DFT results

formula  symmetry  functional  result
Na2CaLuF8  I-4m2  HSE06  largest magnitude of the magnetisation integrated over one F-centred atomic sphere 0.13 μB
RbLiUBr6  P-31c  HSE06  largest magnitude of the magnetisation integrated over one U-centred atomic sphere 1.94 μB